{"compound": "conversion of adsorbed Ru(acac)3 into adsorbed Ru(CH3C(O)CHC(CH2)O)(acac)2 plus adsorbed H on Ru(10-15) covered beforehand with 10.6 B per nm²", "system": "1.69 nm² cell, acac: acetylacetonate", "method": "harmonic transition-state theory on RPBE//rev-vdW-DF2", "remark": "the surface itself rearranges; the search may have missed a lower arrangement of the layer; may be too fast, as any rise to the separated fragments isn't counted", "log10 of the reactive sticking probability at 300 °C": -11.1}
{"compound": "reaction Rh(cod)(Cp)* → Rh(cod)* + (Cp)* on Rh(211) precovered with 7.3 CO per nm²", "system": "1.78 nm² cell, cod: 1,5-cyclooctadiene", "method": "harmonic transition-state theory on RPBE//rev-vdW-DF2", "remark": "may be too fast, as any rise to the separated fragments isn't counted", "log10 of the reactive sticking coefficient at 300 °C, neglecting site blocking by the layer": -29.8}
{"compound": "the reaction BH3* → BH2* + H* on Mo(321) precovered with 1.8 acac per nm²", "system": "1.67 nm² cell, acac: acetylacetonate", "method": "harmonic transition-state theory on r2SCAN+rVV10//rev-vdW-DF2", "remark": "the same calculation in rev-vdW-DF2 missed its lab check on clean surfaces' barriers; the layer has a lower arrangement that the search missed; any barrier to entering the layer is left out", "log10 of the reactive sticking coefficient at 300 °C, neglecting site blocking by the layer": 0.0}